{"formula": "Cu", "sg": "Fm-3m", "case": "Cu vacancy at the 1/2⟨110⟩ 60° dislocation, Burgers vector 1/2⟨110⟩, line along ⟨110⟩, glide plane (111), one defect per 7.6 Å of line", "xc": "GGA-PBEsol", "lowest-energy site to core center distance [Å]": 3.4, "excess Voronoi cell volume at its preferred segregation site in the solute-free core [%]": -2.9}
{"formula": "initially clean NiSi(010) (Pnma setting, b the shortest axis) after adsorption of 10.6 Cl/nm²", "case": "surface area of 1.13 nm² per cell", "xc": "rev-vdW-DF2//r2SCAN+rVV10", "remark": "a rebuilt layer, which a real surface needn't reach; the starting surface has a lower form", "φ [eV]": 5.47, "work function change upon surface modification [eV]": 0.60}
{"formula": "layered hexagonal (held flat) AlN with Gd on 16.7% of the cation sites", "case": "clamped to the wurtzite phase's (0001) plane at +1% biaxial strain, one quasi-random Al40Gd8N48 cell", "xc": "r²SCAN", "remark": "not checked against measurements", "cell length a [Å]": 3.265, "c [Å]": 4.710}
{"formula": "pre-reaction complex for the gas-phase reaction Mo(CO)₅ + C₆H₅OH → MoH(OC₆H₅)(CO)₅", "case": "singlet; second reactant: a molecular model of a phenolic hydroxyl; surface modeled: an oxidised carbon mask, or a resist", "xc": "PW6B95-D3(BJ)//ωB97X-D3(BJ)", "remark": "not checked against measurements", "relative enthalpy at 298 K (vs. separated reactants) [kJ/mol]": -82.6}
{"formula": "gas-phase dissociative electron attachment e⁻ + AlMe2Et → AlMeEt + CH3⁻", "xc": "PBE0-D3(BJ)//ωB97X-D3(BJ)", "remark": "not checked against measurements", "thermodynamic threshold (T = 0 K) [eV]": 3.44}
{"formula": "interstitially incorporated Co in amorphous HfO₂", "case": "ensemble mean over amorphous models, lowest-energy site in each", "xc": "PBEsol on r2SCAN geometries", "remark": "not checked against measurements; a learned potential made the glass; an electronic state is unsure", "(0/+1) charge transition level above the VBM [eV]": 2.44, "(-1/0) charge transition level above the VBM [eV]": 2.58}
{"formula": "Mo₈₀P₂₀ in amorphous form", "case": "from a melt-quench simulation", "xc": "r2SCAN on PBEsol geometries", "remark": "a learned potential made the glass", "rough fraction of the site-projected N(E_F) on Mo sites [%]": 98, "rough fraction of the site-projected N(E_F) on P sites [%]": 2}
{"formula": "cubic diamond (C)", "case": "substitutional F impurity, N_defect = 1e20 cm^-3, charge state +1, free-carrier scattering omitted", "xc": "r2SCAN + T-matrix and Boltzmann transport", "remark": "this method missed its lab check on dopants that give free carriers", "lattice thermal conductivity reduction at 300 K [%]": 72, "added lattice thermal resistivity Δ(1/κ_L) at 300 K [m K/kW]": 1.1}
{"formula": "non-crystalline HfO₂ layer over a non-crystalline Al₂O₃ underlayer", "case": "Hf atom (bonded to 7 O at 1.99 to 2.62 Å; 0.3 Å into the amorphous HfO2 from the interface) in a stack", "xc": "r2SCAN ΔSCF on HSE06 geometries", "remark": "atoms' shifts narrowly missed their lab check; one small model of the interface; the frozen core made Hf's shifts 21% too large in test molecules", "E_B − ⟨E_B⟩ for Hf 4f (average taken inside the amorphous HfO₂) [eV]": 0.61}
{"formula": "TiSi₂", "sg": "Fddd", "case": "Ga replacing Ti, element-rich limits at μ_i = μ_i(pure element) or where a vacancy formation energy reaches zero, other compounds neglected", "xc": "RPBE on r2SCAN geometries", "remark": "not checked against measurements", "dissolution energy of Ga from bulk Ga (Ti-rich) [eV]": 3.77, "dissolution energy of Ga from bulk Ga (Si-rich) [eV]": 2.22}
{"formula": "transition state of the gas-phase ligand exchange Pt(MeCp)(CH3)3 + AlI3 → Pt(MeCp)(CH3)2I + Al(CH3)I2", "case": "via the spin-singlet route", "xc": "ωB97X-D3(BJ)", "length of the breaking Pt–C bond [Å]": 2.95, "Mayer bond order of the scissile platinum–carbon bond": 0.19, "length of the breaking Al–I bond [Å]": 2.57, "Mayer bond order of the scissile aluminum–iodine bond": 0.79, "forming Pt–I bond length [Å]": 3.37, "Pt–I Mayer bond order (forming bond)": 0.35}
{"formula": "gas-phase dissociation Ru(CO)2(CNMe)⁺ → Ru(CO)2⁺ + CNMe", "case": "CNMe: methyl isocyanide", "xc": "ωB97M-V//ωB97X-D3(BJ)", "remark": "not checked against measurements; unsure, as CCSD(T) disagrees", "dissociation energy at 0 K [eV]": 2.73}